DFT results

Hf at the fcc Cu Σ5 (310)[001] symmetric tilt GB, one solute atom per 0.81 nm² / RPBE (remark: the same calculation in r2SCAN missed its lab check) / segregation energy from a substitutional site in bulk Cu (negative if bound) (most stable site) -1.25 eV
Ta segregant at the Ti-terminated Cu(111)/TiN(111) coincidence interface, substituting for Cu 1.1 Å from the interface plane, one solute atom per 0.66 nm², matched at 4:3 surface cells, rotated by 30°, TiN strained by -2.4% and -2.4% / r2SCAN (remark: not checked against measurements; an idealized interface, with no sites tried inside the TiN) / segregation energy from a substitutional site in bulk Cu (negative if bound) -0.17 eV
Mg at the metal/ceramic-type coincidence boundary joining Cu(111) to the Si-terminated (111) face of 3C-SiC, substituting for Cu 1.0 Å from the interface plane, one solute atom per 0.72 nm², matched at 13:9 surface cells, rotated by 13.9°, SiC strained by -1.4% and -1.4% / r2SCAN (remark: not checked against measurements; an idealized interface, with no sites tried inside the SiC) / segregation energy from a substitutional site in bulk Cu (negative if bound) -0.27 eV
Ru at the coincidence interface of Cu(111) with Ta-terminated trigonal Ta2N(0001), one solute atom per 0.72 nm², matched at 13:9 surface cells, rotated by 13.9°, Ta2N strained by -1.2% and -1.2% / RPBE (remark: not checked against measurements; an idealized interface, with no sites tried inside the Ta2N) / segregation energy from a substitutional site in bulk Cu (negative if bound) (most stable site) -0.75 eV
Ag at the Ta-terminated Cu(111)/B1-TaN(111) coincidence interface, one solute atom per 0.72 nm², matched at 13:9 surface cells, rotated by 13.9°, TaN strained by -2.3% and -2.3% / PBEsol (remark: not checked against measurements; an idealized interface, with no sites tried inside the TaN; the partner has distorted) / segregation energy from a substitutional site in bulk Cu (negative if bound) (most stable site) -0.15 eV
Co at the coincidence-site-lattice interface Cu(111)/bcc Ta(110), one solute atom per 0.78 nm², matched at 14:10 surface cells, rotated by 10.2°, Ta strained by 3.1% and -2.7% / RPBE (remark: not checked against measurements; an idealized interface, with no sites tried inside the Ta) / segregation energy from a substitutional site in bulk Cu (negative if bound) (most stable site) -0.45 eV
Mn at the Cu(111)/h-BN interface (coherent, 2 BN layers), substituting on the most open Cu site, one solute atom per 0.66 nm², matched at 1:1 surface cells, rotated by 0°, BN strained by 0.7% and 0.7% / r²SCAN+rVV10 (remark: not checked against measurements; an idealized interface, with no sites tried inside the BN) / segregation energy from a substitutional site in bulk Cu (negative if bound) -0.09 eV
Hf segregated to the coincidence interface between Cu(111) and Ru(0001), one solute atom per 0.72 nm², matched at 13:12 surface cells, rotated by 16.1°, Ru strained by -2.7% and -2.7% / PBEsol (remark: not checked against measurements; an idealized interface, with no sites tried inside the Ru) / segregation energy from a substitutional site in bulk Cu (negative if bound) (most stable site) -0.91 eV
Co at the coincidence interface of Cu(111) with two sheets of graphene, substituting on the most open Cu site, one solute atom per 0.66 nm², matched at 12:13 surface cells, rotated by 16.1°, graphene strained by -1.5% and -1.5% / r²SCAN+rVV10 (remark: not checked against measurements; an idealized interface, with no sites tried inside the graphene) / segregation energy from a substitutional site in bulk Cu (negative if bound) 0.18 eV
Mn segregant at the coincidence interface between Cu(111) and β-Si3N4(0001), one solute atom per 0.50 nm², matched at 9:1 surface cells, rotated by 0°, Si3N4 strained by -0.3% and -0.3% / RPBE (remark: not checked against measurements; an idealized interface, with no sites tried inside the Si3N4) / segregation energy from a substitutional site in bulk Cu (negative if bound) (most stable site) -0.47 eV
Al segregated to the coincidence interface between Cu(111) and Mo(110), one solute atom per 1.11 nm², matched at 10:8 surface cells, rotated by 5.3°, Mo strained by 0.3% and -1.7% / r2SCAN (remark: not checked against measurements; an idealized interface, with no sites tried inside the Mo) / segregation energy from a substitutional site in bulk Cu (negative if bound) (most stable site) -0.23 eV